Calculated properties

| Crystal | Case | Functional | Remark | Result |
|---|---|---|---|---|
| clean (110) surface of molybdenum | Cl atom (in Cl2Ti; bonded to Ti, and to 3 Mo of the surface) of the adsorbed product of the step TiCl3* → TiCl2* + Cl* (earlier: TiCl4 dissociates at its bond to Cl), coverage 0.89 per nm² | r2SCAN ΔSCF on r2SCAN+rVV10 geometries | its lab check passed, but had no case like this; the product may have lower forms | core-level Cl 2p3/2 binding energy (from the Fermi level, calibrated to one measured line) 199.88 eV |
| amorphous SiO<sub>2</sub> with 4.1 F atoms/nm² | Cl atom (bonded to Hf; one of 4 alike) of intact adsorbed HfCl4, coverage 0.69 per nm² | PBEsol ΔSCF on r2SCAN+rVV10 geometries | its lab check passed, but had no case like this; one small patch, and a learned potential made the glass; the surface is metastable, as it has a lower form | core-level Cl 2p3/2 binding energy (from the vacuum level of the adsorbate-free surface, calibrated to one measured line) 205.36 eV |
| Ru(0001) with a quarter monolayer of atomic oxygen adsorbed at hcp hollows in a (2×2) arrangement | Cl atom (bonded to 3 Ru of the surface; one of 2 alike) of reacted GeCl4 (split into Cl2Ge (on O and Ru) and 2 × Cl (on Ru)), coverage 0.99 per nm² | r2SCAN ΔSCF on r2SCAN+rVV10 geometries | its lab check passed, but had no case like this; other products may be lower | core-level Cl 2p3/2 binding energy (from the Fermi level, calibrated to one measured line) 198.43 eV |
| bare RuAl(110) | Cl atom (bonded to B) of intact adsorbed BCl3, coverage 1.00 per nm² | PBEsol ΔSCF on r2SCAN+rVV10 geometries | its lab check passed, but had no case like this; at best metastable, as a reacted form is lower; a charge-transfer final state, so the main line may lie higher | core-level Cl 2p3/2 binding energy (from the Fermi level, calibrated to one measured line) 200.62 eV |
| amorphous Al<sub>2</sub>O<sub>3</sub> with 7.2 F atoms/nm² | Cl atom (bonded to Al; one of 2 alike) of intact adsorbed AlCl3, coverage 0.90 per nm² | r2SCAN ΔSCF on r2SCAN+rVV10 geometries | its lab check passed, but had no case like this; one small patch, and a learned potential made the glass; the surface is metastable, as it has a lower form; a bond of the surface opens | core-level Cl 2p3/2 binding energy (from the vacuum level of the adsorbate-free surface, calibrated to one measured line) 205.13 eV |